DFT results

DFT (r2SCAN) gives Tl2TiW3O12 in C2 a density of states effective mass for electrons of 6.3 m0, an effective density of states in the conduction band at 300 K of 4e+20 cm⁻³, an E_CB2 − E_CB1 of 0.09 eV, a valence-band hole effective mass of 4.1 m0, a density of states effective mass of holes of 9.0 m0 and an effective density of states at the valence band edge at 300 K of 6.8e+20 cm⁻³. r2SCAN+U predicts that NiTi3Sb2(PO4)6 in R3 has a density of states effective mass for electrons of 20 m0, an effective density of states in the conduction band at 300 K of 2.3e+21 cm⁻³, an E(next same-spin CB) − E(lowest CB) of 0.00 eV, an absolute energy difference between the majority- and minority-spin conduction band edges of 0.04 eV, a density of states effective mass of holes of 13 m0 and an effective density of states at the valence band edge at 300 K of 1.1e+21 cm⁻³. r2SCAN+rVV10 gives CsRbGeOS2 in C2/m a density of states effective mass for electrons of 0.44 m0, an effective density of states in the conduction band at 300 K of 7.3e+18 cm⁻³, an E_CB2 − E_CB1 of 1.17 eV, a valence-band hole effective mass of 3.5 m0, a density of states effective mass of holes of 5.2 m0 and an effective density of states at the valence band edge at 300 K of 3e+20 cm⁻³. r2SCAN+rVV10 predicts that C6H2O2N2Cl2 in P-1 has a density of states effective mass for electrons of 3.1 m0, an effective density of states in the conduction band at 300 K of 1.3e+20 cm⁻³, an E_CB2 − E_CB1 of 0.14 eV, a valence-band hole effective mass of 6.7 m0, a density of states effective mass of holes of 9.1 m0 and an effective density of states at the valence band edge at 300 K of 6.9e+20 cm⁻³.